## Hg₂BrF (Cm, no. 8)
r2SCAN+rVV10 results
mean Bader charge (Hg): 0.57 e
mean Bader charge (Br): -0.42 e
mean Bader charge (F): -0.72 e

## Y₂Pt₉In (P4/mmm, no. 123)
r2SCAN results
mean Bader charge (Y): 1.80 e
mean Bader charge (Pt): -0.53 e
mean Bader charge (In): 1.13 e

## Sc₂Mg₃Al₃ (Pm, no. 6)
r2SCAN results
mean Bader charge (Sc): 1.22 e
mean Bader charge (Mg): 1.33 e
mean Bader charge (Al): -2.14 e

## RbNaSnO₃ (C2/c, no. 15)
r2SCAN results
mean Bader charge (Rb): 0.83 e
mean Bader charge (Na): 0.88 e
mean Bader charge (Sn): 2.38 e
mean Bader charge (O): -1.36 e

## Ca2PtIn3 (P63/mmc)
r2SCAN results
mean Bader charge (Ca): 1.34 e
mean Bader charge (Pt): -1.58 e
mean Bader charge (In): -0.37 e

## PbSn₂Po₃ (Immm, no. 71)
r2SCAN+rVV10 results
mean Bader charge (Pb): 0.58 e
mean Bader charge (Sn): 0.53 e
mean Bader charge (Po): -0.55 e

## BaSr2Ge (Cmcm)
r2SCAN results
mean Bader charge (Ba): 0.89 e
mean Bader charge (Ge): -2.47 e

## body-centered cubic Mg
r2SCAN results
mean Bader charge (Mg): 0.00 e

## ordered Ba₀.₂₅Sr₂.₇₅AlO₄F (P422, no. 89)
r2SCAN results
mean Bader charge (Ba): 1.57 e
mean Bader charge (Sr): 1.60 e
mean Bader charge (Al): 2.53 e
mean Bader charge (O): -1.62 e
mean Bader charge (F): -0.87 e

## Ti2WSn (P4/mmm)
r2SCAN results
mean Bader charge (Ti): 1.12 e
mean Bader charge (W): -1.24 e
mean Bader charge (Sn): -0.99 e

## ScRh2Cu (P4/mmm)
r2SCAN results
mean Bader charge (Sc): 1.58 e
mean Bader charge (Rh): -0.73 e
mean Bader charge (Cu): -0.11 e

## V₈Cr₂Co (C2/m, no. 12)
r2SCAN results
mean Bader charge (V): 0.32 e
mean Bader charge (Cr): -0.56 e
mean Bader charge (Co): -1.42 e